## Cs<sub>2</sub>LiYI<sub>6</sub> [No. 225]
B1WC results
calculated minimum direct band gap: 3.992 eV

## InRu2P [Cmcm]
MACE-MPA-0 (machine-learned potential) results
remark: doubtful: it relaxed to a cell whose proportions differ from the given one's by over 8%
Voigt–Reuss–Hill shear modulus: 42.53 GPa
aggregate Young's modulus Y (VRH): 115.3 GPa
Poisson's ratio from the Hill-averaged bulk and shear moduli: 0.356
v<sub>L</sub> (polycrystal): 4.488 km/s
isotropic aggregate V<sub>S</sub>: 2.122 km/s
θ<sub>D</sub> from elastic constants: 286.4 K

## Hg<sub>2</sub>Sn<sub>2</sub>AsSb<sub>3</sub> [No. 5]
LDA results
electronic density of states near the Fermi level (within about 0.2 eV): 0.046 states/eV per atom

## Hg<sub>2</sub>MgSTe<sub>2</sub> [No. 119], biaxial ε<sub>∥</sub> = -0.5%, (110) plane
r2SCAN+rVV10 results
calculated minimum direct band gap: 0.530 eV